Simulation summary

monoclinic HfO2 [P21/c], Ta interstitial (Ta_i), spin magnetic moments of 1 and 0 μB in charge states +2 and +1, respectively; DD-r²SCAN (remark: such values missed their lab check); vertical luminescence energy for conduction-band electron capture, initial defect charge +2: 1.13 eV; optical ionization energy (vertical) for electron detrapping from charge +1: 2.69 eV
Cu [Fm-3m], uniaxial strain ⊥ (100), zero transverse strain; DFT-r2SCAN; stored elastic energy at 1.2% elongation: 1.1 meV atom⁻¹; stored elastic energy at 3% elongation: 6.2 meV atom⁻¹; stored elastic energy at 6% elongation: 23.4 meV atom⁻¹; stored elastic energy at 9% elongation: 49.8 meV atom⁻¹; stored elastic energy at 12% elongation: 83.9 meV atom⁻¹; stored elastic energy at 15% elongation: 124.4 meV atom⁻¹
gas-phase reaction Mo(OtBu)6 → Mo(OH)(OtBu)5 + Me2C=CH2; ωB97M(2)//PBE0-D3(BJ) (remark: not checked against measurements); single-step barrier height in enthalpy at 298 K: 180.6 kJ mol⁻¹
the reaction CNH* → NH* + C* on Si-terminated TaSi2(10-12); harmonic transition-state theory on r²SCAN+rVV10//rev-vdW-DF2 (remark: the same calculation in rev-vdW-DF2 missed its lab check on barriers; the surface itself rearranges; the barrier may be far too high, as the path may not begin at the reactant's lowest pose); log₁₀(k_−1/s⁻¹), reverse step, per site with θ = 1 for each reacting adsorbate, T = 300 °C: -2.2
the gas-phase ion-pair formation e⁻ + SnMe3Br → SnMe3⁺ + Br⁻ + e⁻; r²SCAN-D4//ωB97X-D3(BJ) (remark: not checked against measurements); thermochemical onset at 0 K: 6.76 eV
an isolated pair of neutral Ne and Sb atoms, lowest electronic state found, relative to the separate atoms; scalar-relativistic Hartree-Fock (remark: not checked against measurements); E_int at R = 0.5 Å: 1005.9 eV; E_int at R = 0.6 Å: 573.5 eV; E_int at R = 0.7 Å: 350.7 eV; E_int at R = 0.8 Å: 226.3 eV; E_int at R = 0.9 Å: 146.7 eV; E_int at R = 1 Å: 92.15 eV
a-InGaZnO4, Zn atom (bonded to 4 O; 1.98 Å from the defect) at an O vacancy (charge +2; the missing O was bonded to 1 Ga and 2 Zn; nearest metals Zn at 2.0 Å, Zn at 2.0 Å, Ga at 2.6 Å, Ga at 2.9 Å and In at 3.7 Å); DFT-r2SCAN (remark: not checked against measurements; a learned potential made the glass; includes a lasting rearrangement of the glass; without the cell's charged background, about 0.2 eV higher per unit of positive charge; with the core hole its sign may differ); Zn 1s binding energy shift without final-state effects, relative to the Zn average in the defect-free film: 0.55 eV; initial-state contribution to the Zn 1s binding energy shift, referenced to the same atom with no defect present: 0.67 eV
Σ59 (7-13)[11-2] symmetric tilt grain boundary in bcc W; DFT-PBEsol (remark: the same calculation in r2SCAN missed its lab check); grain boundary energy per unit area: 2.909 J/m²
amorphous 2:1:1 indium-gallium-zinc oxide, metal atom (of those within 4 Å) whose 1s level changes most at an O vacancy (charge +2); LAK ΔSCF on r²SCAN geometries (remark: not checked against measurements; a learned potential made the glass; some sites include a lasting rearrangement of the glass); 1σ scatter in ΔEB(Ga 2p) over 4 sites where the atom is Ga: 0.52 eV; 1σ scatter in ΔEB(In 3d) over 13 sites where the atom is In: 0.42 eV
Σ57 (445)[1-10] symmetric tilt grain boundary in fcc Rh; DFT-r2SCAN (remark: this method missed its lab check); grain boundary energy per unit area: 1.134 J/m²; ΔV/A: 0.19 Å
V_In + H near the interface of a-Al2O3 on a-In3GaZn2O8, in the amorphous In3GaZn2O8, 2.3 Å away from interface 1; DFT-HSE06 (remark: one site in one model; the passivant doesn't stay bonded at the defect; its depth differs with its charge); total spin magnetisation in charge state +3: 1 μ_B; nearest-neighbour distance of the H atom (H–O), q = +3: 0.964 Å; atomic charge of H in the intrinsic atomic orbital basis, charge state +3: 0.36 e; peak single-atom spin from Hirshfeld population analysis, on O, in the +3 charge state: 0.41 μ_B
single Ta adatom on the Si/Ta-terminated surface of the CuAl2-type Ta2Si(110) slab, ideal surface with the energetically preferred termination; r²SCAN + transition-state theory with r²SCAN vibrations (remark: this method missed its lab check on pure metals' adatoms; its lowest form is Ta on Si's site plus Si adatom; this ideal face wouldn't be stable in equilibrium); log10 D_defect (cm²/s) at 300 °C, ∥ [001]: -21.4; log₁₀ δD (surface mass transport, cm³/s, 100 °C, along [001], stoichiometric): -59.1; log₁₀ δD (surface mass transport, cm³/s, 300 °C, along [001], stoichiometric): -41.8; log₁₀ δD (surface mass transport, cm³/s, 400 °C, along [001], stoichiometric): -37.0